Calculated properties

| Compound | System | Method | Remark | Result |
|---|---|---|---|---|
| TiN(100) clean surface | reaction SiMe3Cl → SiMe3* + Cl* (dissociative adsorption), lateral cell area of 1.16 nm² | RPBE//r2SCAN+rVV10 | not checked against measurements | reaction energy (from the separated reactants to the product) 0.45 eV; reaction energy (from the separated reactants to the product, at the best site found) 0.35 eV |
| bond scission of adsorbed CH3C(O)O that gives CH2C(O)O* and H* on ruthenium (0001) | - | rev-vdW-DF2 | not checked against measurements | reaction energy (each species adsorbed separately) 0.03 eV |
| the reaction MoO(OH)* → Mo(OH)* + O* on Mo/N-terminated β-Mo2N(001) | - | r2SCAN+rVV10//rev-vdW-DF2 | this method puts whole depositions too far uphill | reaction energy (each species adsorbed separately) 1.56 eV |
| α-cristobalite SiO2(101) with 4.9 single silanols per nm² | reaction O-SiMe2(NMe2)* + OH → O-SiMe(NMe2)(OH)* + Me (ligand's substitution by a radical; following O-H* + SiMe2(NMe2)2 → O-SiMe2(NMe2)* + HNMe2; the grafted Si is bonded to one O of the surface), 1.63 nm² cell | RPBE//r2SCAN+rVV10 | not checked against measurements | reaction energy (from the separated reactants to the separated products) -1.76 eV |
| adsorbed-state dissociation Al(CH3CH(CH2)CH3)(CH2CHCH2)* → Al(CH2CHCH2)* + CH3CH(CH2)CH3* on RhAl(110) terminated by both Al and Rh | - | optB88-vdW//rev-vdW-DF2 | this method puts whole depositions too far uphill | reaction energy (each species adsorbed separately) 0.50 eV |
| reaction cyclo[CH2CH2CH2CHCH]* → cyclo[CH2CH2CHCHCH]* + H* on Mo/Si-terminated tetragonal MoSi2(110) | - | optB88-vdW//rev-vdW-DF2 | not checked against measurements | reaction energy (each species adsorbed separately) 0.21 eV |
| formation of adsorbed Cp and SiH from adsorbed cyclo[CH(SiH)CHCHCHCH] on silicon-terminated C49-TiSi2(021) (axis convention a < c < b) | - | rev-vdW-DF2 | not checked against measurements | reaction energy (each species adsorbed separately) 0.02 eV |
| amorphous Al2O3 surface with an OH density of 7.2 nm⁻² | reaction Mo(C6H6)2 → Mo(C6H6)* + C6H6 at a full inhibitor layer of (dimethylamino)trimethylsilane (bound by SiMe3(NMe2) + H* → SiC3H9* + C2H7N; 2.7 per nm²), less one molecule per cell,, slab cell with a surface area of 1.11 nm² | rev-vdW-DF2//r2SCAN+rVV10 | not checked against measurements; a structure isn't fully relaxed; one patch of a glass that a learned potential made; the slab has a lower form | reaction energy (from the separated reactants to the separated products) 1.41 eV |
| cyclo[C(CH3)CH2CH2CH2CH2]* → cyclo[C(CH3)CH2CH2CH2CH]* + H* on Ir(211) | - | optB88-vdW//rev-vdW-DF2 | not checked against measurements | reaction energy (each species adsorbed separately) -0.90 eV |
| cleavage of AlH(CH3)2F* into AlH(CH3)F* and CH3* on γ-TiAl(110) terminated by Al | - | optB88-vdW//rev-vdW-DF2 | this method puts whole depositions too far uphill | reaction energy (each species adsorbed separately) 0.11 eV |
| (10-10) surface of AlN with one NH2 group on each outermost aluminum atom and one hydrogen atom on each outermost nitrogen atom | reaction N-AlMeCl* + NH2 → N-AlCl(CH2)* + NH3 (hydrogen abstraction by a radical; following N-H* + AlMe2Cl → N-AlMeCl* + CH4; the grafted Al is bonded to one N and one NH2 of the surface), lateral cell size 0.93 nm² | r2SCAN+rVV10 | not checked against measurements | reaction energy (from the separated reactants to the separated products) -0.47 eV; reaction energy (from the separated reactants to the adsorbed products, before desorption) -0.74 eV; desorption energy of the gaseous product 0.28 eV |
| clean amorphous HfO2 surface | ligand transfer O* + TiF4 → O-TiF3* + F*, which hands F to a top Hf atom (originally bonded to 5 O), A = 1.19 nm² per surface cell | RPBE//r2SCAN+rVV10 | not checked against measurements; one patch of a glass that a learned potential made | reaction energy (from the separated reactants to the product) -0.94 eV; reaction energy (from the separated reactants to the product, at the best site found) -1.99 eV |